DFT results

Task: estimate the r²SCAN result for neutral In_P (site 1 of 2) in AlIn3P3As (Cm) (32-atom supercell, referenced to the pure elements).
Answer: defect formation energy 3.01 eV

Task: estimate the HSE06 result for the (100) facet of SnHgTl2Te4 (I-42m) (12.6 Å slab).
Answer: avg. NN distance rNN 2.966 Å, film thickness measured between the outermost atomic centers 11.64 Å and shortest nearest-neighbor distance 2.753 Å

Task: estimate the HSE06 result for the (001) facet of FeLa3C3 (Cmcm) (10.9 Å slab) (remark: doubtful: it includes the strain energy of another functional's geometry).
Answer: surface energy per unit area 0.94 J m-2

Q: What does SevenNet-0 (machine-learned potential) give for neutral V_In in InNi2PdSb (P3m1) (30-atom supercell, referenced to the pure elements)?
A: The defect formation energy is 2.19 eV.

Task: estimate the r²SCAN result for BiIn2Au3 (Cmcm).
Answer: N(E) within ~0.4 eV of EF 0.361 states/eV per atom

Task: estimate the PBEsol result for Ag2BaSiS2Te2 (C2).
Answer: directionally averaged hole effective mass (harmonic mean) 0.409 mₑ

Q: What does GAM give for ScY7Si8 (Pmm2) (middle one of the dopant pairs)?
A: The N(E) within ~0.4 eV of EF is 0.521 states/eV per atom.

Q: What does HSE06 give for the (001) facet of Sn6Au3Pd (P2_1/c) (14.4 Å slab) (remark: doubtful: it includes the strain energy of another functional's geometry)?
A: The surface energy per unit area is 0.71 J m-2.

Q: What does SevenNet-0 (machine-learned potential) give for In substituting for Pd in SrPd3CuB (P6/mmm) (1 in 18)?
A: The energy of substitution is 0.85 eV.

Task: estimate the PBEsol result for Al7Co2Fe2 (C2/m).
Answer: shortest nearest-neighbor distance 2.275 Å

Task: estimate the r²SCAN result for the (11-20) facet of lithium metaantimonate (LiSbO3) (R-3c) (5.2 Å slab).
Answer: computed Eg^dir 2.081 eV

Q: What does r²SCAN give for SrAl (P63/mmc)?
A: The ΔEf is -0.24 eV per atom.

Q: What does HSE06 give for Mg_Pt (site 3 of 3) in platinous sulfide (PtS) (P4_2/m) (site fraction 1/16) (remark: doubtful: it includes the strain energy of another functional's geometry)?
A: The energy of substitution is -1.47 eV.

Task: estimate the PBEsol result for Pd3Ca2 (Cmce).
Answer: softest optical mode frequency at q = 0 (negative if unstable) 37.63 cm^-1

Task: estimate the rVV10 result for GaIn5Se3S3 (Cm).
Answer: computed Eg^dir 0.151 eV

Task: estimate the HISS result for Na3Sr2CaSb2Bi (Amm2).
Answer: computed Eg^dir 1.545 eV and directionally averaged hole effective mass (harmonic mean) 0.321 mₑ

Q: What does r²SCAN give for Pd3Mg2As2 (C2/m)?
A: The a is 10.32 Å, the b-axis length is 3.734 Å and the c lattice constant is 6.660 Å.

Task: estimate the EV93 result for the (100) facet of MnSrGe (P4/nmm) (9.9 Å slab).
Answer: computed band-gap energy 0.00 eV

Q: What does PET-OMAD-S (machine-learned potential) give for GaHf3N (Cmcm)?
A: The softest optical mode frequency at q = 0 (negative if unstable) is 78.36 cm^-1.

Q: What does BEEF-vdW give for the (100) facet of Co5Ti (Cmmm) (7.0 Å slab) (remark: doubtful)?
A: The computed band-gap energy is 0.00 eV.

Task: estimate the HSE06+D3(BJ) result for Cr_Sb (site 3 of 3) in SbTe (P-3m1) (site fraction 1/18) (remark: doubtful: the moment doesn't fit the electron count, so bands are partly filled on this k-mesh).
Answer: net magnetic moment of the simulation cell (spin only) 3.5 μB and largest local magnetic moment (spin contribution) 3.787 μB

Task: estimate the optB88-vdW result for Pt substituting for Ru in TiRu4Al3 (I4/mmm) (1 in 16).
Answer: N(E) within ~0.4 eV of EF 0.616 states/eV per atom

Q: What does HSE06 give for the (100) facet of Al2BP3 (Imm2) (7.2 Å slab)?
A: The avg. NN distance rNN is 2.088 Å, the film thickness measured between the outermost atomic centers is 5.823 Å and the shortest nearest-neighbor distance is 1.926 Å.

Task: estimate the HSE06 result for Cl_S (next to 4 Zn) in Zn2HgS2Se (R3m) (site fraction 1/8).
Answer: computed width of the largest electronic gap close to EF 0.722 eV and computed E_LUMO − E_HOMO 0.000 eV

Task: estimate the optB86b-vdW result for Ni2PtRuSi8 (P-1).
Answer: N(E) within ~0.4 eV of EF 0.261 states/eV per atom

Q: What does r²SCAN give for neutral V_Ir (site 3 of 3) in Al4Ir5Mo (P4/mmm) (simulation box of 40 atoms)?
A: The N(E) within ~0.4 eV of EF is 0.244 states/eV per atom.

Q: What does PBEsol give for a neutral Cl vacancy in K4CdCl6 (R-3c) (44-atom cell)?
A: The net magnetic moment of the simulation cell (spin only) is 1 μB and the largest local magnetic moment (spin contribution) is 0.258 μB.

Q: What does PET-OMat-S (machine-learned potential) give for InZnCaBa (F-43m)?
A: The softest optical mode frequency at q = 0 (negative if unstable) is 55.20 cm^-1.

Q: What does SCAN+rVV10 give for neutral V_Pt in Al6PtSr (P4/mmm) (simulation box of 32 atoms)?
A: The N(E) within ~0.4 eV of EF is 0.287 states/eV per atom.

Task: estimate the PBEsol result for Hg6PbCdSe8 (Pm).
Answer: mixing enthalpy with respect to Pmn21 CdHg3Se4 and Pmn21 PbHg3Se4 4.518 meV atom⁻¹

Q: What does LDA give for a neutral Ti vacancy (14-fold site) in Ti7Al6 (R-3m) (52-atom cell)?
A: The N(E) within ~0.4 eV of EF is 0.915 states/eV per atom.

Q: What does PBEsol+DMFT give for MgRu2Ge2 (I4/mmm)?
A: The computed band-gap energy is 0.00 eV.